DFT results

- Si, B interstitial, charge state -1: PBEsol (partly with r²SCAN force constants) + T-matrix (remark: not checked against measurements; rough, as its electronic state depends on the k-points; sensitive to a small gap between the defect's levels) lowest resonant phonon-scattering frequency, sharp or broad, from the scattering phase shifts 2.6 THz
- 4H-CSi, Ag at the Si position, 4H structure, hexagonal Si lattice site, charge-neutral, spin moment 3 μ_B: HSE06 (partly with r²SCAN force constants) + T-matrix (remark: not checked against measurements; leaves out scattering by the defect's spin or reorientation; from a small supercell, whose images affect the defect strongly) lowest resonant phonon-scattering frequency, sharp or broad, from the scattering phase shifts 3.8 THz
- ZnInGaO4 (R3m), N on O's site, ordered model, (3 Ga + 1 Zn)-coordinated O site, neutral, 1 unpaired electron: r²SCAN + T-matrix (remark: not checked against measurements; leaves out scattering by the defect's spin or reorientation; the real, disordered material conducts heat much less well) lowest resonant phonon-scattering frequency, sharp or broad, from the scattering phase shifts 3.0 THz
- C (Fd-3m), substitutional F, charge state -1, 2 unpaired electrons: HSE06 (partly with r²SCAN force constants) + T-matrix (remark: not checked against measurements; leaves out scattering by the defect's spin or reorientation; from a small supercell, whose images affect the defect strongly) lowest resonant phonon-scattering frequency, sharp or broad, from the scattering phase shifts 7.2 THz
- beta-Ga2O3 (C2/m), Fe on Ga's site, octahedral Ga site, charge +1, 2 unpaired electrons: r²SCAN + T-matrix (remark: not checked against measurements; the defect's scattering is probably a little low; a charged defect's resonance can depend on the cell's size; leaves out scattering by the defect's spin or reorientation; the change in the bonds probably reaches beyond the atoms calculated) lowest resonant phonon-scattering frequency, sharp or broad, from the scattering phase shifts 5.1 THz
- c-In2O3, Si interstitial, charge state +4: r²SCAN + T-matrix (remark: not checked against measurements; the defect's scattering is probably a little low; a charged defect's resonance can depend on the cell's size) lowest resonant phonon-scattering frequency, sharp or broad, from the scattering phase shifts 2.1 THz
- zinc-blende AsB, Mo at the B position, electrically neutral, paramagnetic with 1 unpaired e⁻: r²SCAN + T-matrix (remark: not checked against measurements; leaves out scattering by the defect's spin or reorientation; rough, as its electronic state depends on the k-points) lowest resonant phonon-scattering frequency, sharp or broad, from the scattering phase shifts 2.8 THz
- MgO, C at the Mg position, defect charge -2, spin moment 2 μ_B, off-center C in a vacancy-interstitial-like configuration: r²SCAN + T-matrix (remark: not checked against measurements; the defect's scattering is probably a little low; a charged defect's resonance can depend on the cell's size; leaves out scattering by the defect's spin or reorientation) lowest resonant phonon-scattering frequency, sharp or broad, from the scattering phase shifts 3.0 THz
- alpha-BeO, Mg at the Be position, electrically neutral: r²SCAN + T-matrix (remark: not checked against measurements) lowest resonant phonon-scattering frequency, sharp or broad, from the scattering phase shifts 6.7 THz